Computed values

| Crystal | Space group | System | Method | Ionization potential [eV] |
|---|---|---|---|---|
| BiAlO3 | - | (001) film, about 10 Å thick (on the ordered crystal's own axes), with Y for the outermost Bi | DFT-LDA | 6.0 |
| K2HgSnSe4 | I-42m | (100) surface, 12.0 Å film | DFT-LDA | 5.7 |
| In4GaP4As | I-4m2 | (100) surface, 4.1 Å film | PBEsol+D3 | 5.1 |
| Rb2Se5 (010) surface | C2/m | film 17.0 angstroms in thickness | MGGAC | 4.6 |
| Mg2TaN3 (110) surface | C2/c | film 5.0 angstroms in thickness | r2SCAN+SOC | 4.6 |
| Pb4SSe2Te (11-20) surface | R3m | film 6.5 angstroms in thickness | r2SCAN meta-GGA | 4.7 |
| CaSn2Te3 (100) surface | Immm | film 11.2 angstroms in thickness | MS1 | 4.1 |
| CsPbTlBr6 (11-20) surface | P312 | film 3.8 angstroms in thickness | PBEsol+D3(BJ) | 6.3 |